[SG4] TiIrGe (P63/mmc): N(E) within ~0.4 eV of EF = 0.644 states/eV per atom
[GGA-PBEsol] ordered Ba0.75Sr0.25, (001)-oriented film, t_film ≈ 14 Å, surface ∥ parent {110}_cubic, outermost Ba → Hg: average nearest-neighbour interatomic distance = 3.161 angstrom, thickness t measured between outermost atomic centres = 9.810 angstrom, nearest-neighbour distance from a substitution site to the rest of the slab = 3.267 angstrom
[HSE] ordered Sn0.125Ge0.25Si0.625 (I-42m), Si_Ge (q = 0) defect, 32-site supercell, all Δμ = 0 relative to the elemental phases (remark: doubtful: it includes the strain energy of another functional's geometry): formation energy = 0.00 eV
[LDA] Ti6Ga2N (P4/mmm), B_i (q = 0) defect, 36-site supercell, all Δμ = 0 relative to the elemental phases (remark: doubtful: it includes the strain energy of another functional's geometry): formation energy = 0.14 eV
[GGA-PBEsol] K3Pt2O4 (Cmcm), V_Pt (q = 0) defect (site 2 of 2), cell size N_atoms = 36: N(E) within ~0.4 eV of EF = 0.668 states/eV per atom
[rev-vdW-DF2] Mg5PdZn2 (Fmmm), Ag_Pd defect, 1 out of 4 (remark: doubtful: it includes the strain energy of another functional's geometry): substitution energy E_sub = 0.92 eV
[vdW-DF2] Cs2AgF5 (P4/mmm), V_F (q = 0) defect (5-fold site), 32-site supercell, all Δμ = 0 relative to the elemental phases (remark: doubtful: it includes the strain energy of another functional's geometry): formation energy = 1.46 eV
[LDA] GeSbTe3 (R-3), free-standing 2D crystal, 1L nanosheet: electron affinity χ = 4.49 eV
[r²SCAN] ordered CdSnAs1.5Sb0.5 (C2), Sn_Sb (q = 0) defect, cell size N_atoms = 32: computed HOMO-LUMO energy gap ΔEHL = 0.000 eV
[GGA-PBEsol] V4Cu3Ni (Fmm2) (remark: doubtful: the cell and its end members may not have kept one structure): alloy formation enthalpy from the Pmma parent compounds VNi and VCu = 7.703 meV per atom
[PET-OMat-S+D3(BJ) (machine-learned potential)] ZrSSe (P3m1), S_Se (q = 0) defect (site 1 of 4), 36-site supercell, all Δμ = 0 relative to the elemental phases: formation energy = -0.48 eV
[SevenNet-l3i5 (machine-learned potential)] Sr2CaZn9 (C2/m): enthalpy of formation = -0.21 eV atom⁻¹
[PET-OMat-S (machine-learned potential)] TaNi7 (Fm-3m), Ni_Ta (q = 0) defect, Ta-rich limit, 32-atom supercell: formation energy = 1.50 eV
[HSE] CoAu3Cu2Sn6 (C2/m), (100) surface, 6.5 Å film: work function φ = 4.63 eV
[HSE] Rh5Ge3 (Pbam), (100) surface plane, 13.5 Å slab: N(E) within ~0.2 eV of EF = 0.421 states/eV per atom
[WC] Rb4OBr2 (I4/mmm): computed minimum direct energy gap = 0.714 eV